[rev-vdW-DF2//r²SCAN+rVV10] OH-terminated amorphous HfO2 (6.7 OH nm⁻²), reaction Hf(OtBu)4 → Hf(OtBu)3* + OtBu* (Hf(OtBu)4 = tetrakis(tert-butoxo)hafnium), A = 2.39 nm² per cell (remark: not checked against measurements; one patch of a glass that a learned potential made): reaction energy to the adsorbed products relative to the separated reactants (annealed surface) = -1.23 eV
[transition-state theory on ωB97M-V//r²SCAN+rVV10] Si0.5Ge0.5(100)(2×1) at 1 ML H coverage (one H on each dimer atom), Mo(CO)6 adsorbed, 1.22 nm² surface unit cell, gas-phase pressure of 10 Pa (remark: not checked against measurements; one random arrangement of the alloy): log10(equilibrium coverage) of the molecularly adsorbed species at 250 °C, as a fraction of sites and with reactions neglected = -8.5
[transition-state theory on rev-vdW-DF2//r²SCAN+rVV10] bare (100) face of TiN, bis(ethylcyclopentadienyl)ruthenium adsorbed on a full inhibitor layer of 1,2,4-triazole (bound by triazole → C2H2N3* + ½ H2; 5.6 per nm²), less one molecule per cell,, 1.78 nm² surface unit cell, gas-phase pressure of 10 Pa (remark: not checked against measurements; with estimated vibrations): log10(equilibrium coverage) of the molecularly adsorbed species at 250 °C, as a fraction of sites and with reactions neglected = -6.8
[rev-vdW-DF2] h-BN (monolayer, free-standing), defect: C_B (remark: a lower bound, as the guest's own compounds aren't counted; not checked against measurements): formation energy of the defect in its neutral state, B-rich, with C from graphite = 4.31 eV, formation energy of the defect in its neutral state, N-rich, with C from graphite = 1.76 eV